First-principles data

MgF2(110), ligand transfer F* + SiHCl(CH3)2 → Cl* + SiHF(CH3)2, which hands Cl to a top Mg atom (originally bonded to 5 F), 1.58 nm² cell | HSE06-D3(BJ)//r2SCAN+rVV10 (remark: not checked against measurements) | E(most strongly bound state found) − E(separated reactants) -1.36 eV
(0001) surface of LaF3, ligand transfer F* + SiFCl3 → Cl* + SiF2Cl2, which hands Cl to a top La atom (originally bonded to 9 F), periodic surface cell, 1.33 nm² in area | r2SCAN+rVV10 (remark: not checked against measurements) | E(most strongly bound state found) − E(separated reactants) -1.44 eV
(01-12) surface of InF3, ligand transfer F* + SnCl4 → Cl* + SnFCl3, which hands Cl to a top In atom (originally bonded to 6 F), periodic surface cell, 1.17 nm² in area | rev-vdW-DF2//r2SCAN+rVV10 (remark: not checked against measurements) | E(most strongly bound state found) − E(separated reactants) -1.37 eV | ΔE (most strongly bound state found → separated products) 1.35 eV
amorphous HfOF2 (a-HfOF2), ligand transfer F* + Al(CH3)3 → CH3* + AlF(CH3)2, which hands CH3 to a top Hf atom (originally bonded to 6 F), periodic surface cell, 1.39 nm² in area | RPBE//r2SCAN+rVV10 (remark: not checked against measurements; one site of one small amorphous model) | E(most strongly bound state found) − E(separated reactants) -0.70 eV | ΔE (most strongly bound state found → separated products) 1.03 eV